Within r2SCAN, chromium on the gallium site (Cr_Ga) in AlGa₃P₄ (space group No. 215) (alloy with an ordered atomic arrangement) is found to have an on-site magnetic moment of Cr in the -1 charge state, integrated over the PAW sphere of 3.14 Bohr magnetons and an on-site magnetic moment of Cr in the -2 charge state, integrated over the PAW sphere of 3.43 Bohr magnetons.